According to r2SCAN on r2SCAN+rVV10 geometries, a C atom (in C12H29O4Zr; bonded to H, O and 2 C; C-O 1.40 Å, C-C 1.52 Å; one of 3 alike) of reacted Zr(OiPr)4 (turned into C12H29O4Zr (with H from the slab, on O)) on α-cristobalite SiO2(101) with 4.9 single silanols per nm² (coverage 0.61 per nm²) (remark: other products may be lower) has a Bader charge of C (ground state) of 0.59 e, a Bader charge of C (with the core hole, counting its charge) of -0.50 e, an adsorbate's gain of Bader electrons with the core hole (which overstates the charge transfer) of 0.10 and a range of the initial-state C 1s shifts over the like atoms (highest less lowest) of 0.22 eV. According to r2SCAN on r2SCAN+rVV10 geometries, a C atom (bonded to 3 H and B; one of 2 alike) of intact adsorbed BMe3 on HfO₂(-111) (monoclinic, hydroxylated, 2.3 terminal OH nm⁻² + 2.3 bridging OH nm⁻²) (adsorbed at an areal density of 0.76/nm²) has a Bader charge of C (ground state) of -0.56 e, a Bader charge of C (with the core hole, counting its charge) of -1.30 e, an adsorbate's gain of Bader electrons with the core hole (which overstates the charge transfer) of 0.09 and a range of the initial-state C 1s shifts over the like atoms (highest less lowest) of 0.24 eV.